O4 Ti1 V1, 2D slab, in-plane uniaxial ε = +1.5%, ⊥ shortest lattice translation
functional: GGA-PBEsol
transverse strain in the plane: -0.292 %